amorphous SiO2 with an OH coverage of 4.1 nm⁻², etch step (*O)3Si(OH) + SF4(g) → (*O)3SiF + SF3(OH)(g) (SF4 replacing OH), starting geometry around one Si atom: Si-O bonds of 1.59, 1.61, 1.64 and 1.65 Å, in a cell of 1.45 nm²
functional: rev-vdW-DF2//r2SCAN+rVV10
remark: not checked against measurements; a better way to the gas may need less; one patch of a glass that a learned potential made; one site of one small amorphous model; the surface is metastable, as it has a lower form
desorption energy of the volatile product: 0.19 eV

otherwise bare Si(001)-(2×1), reaction Ga(C2H5)2* → GaC2H5* + H* + C2H4(g) (β-hydride elimination; the group's β H atom goes to a surface Si atom that is three or more bonds from its site) at the two atoms of one dimer (Si-Ga(C2H5)2 and Si-H), 2.36 nm² slab cell
functional: r2SCAN+rVV10
remark: not checked against measurements; the surface rearranged as it relaxed
desorption energy of the gas-phase product: 0.45 eV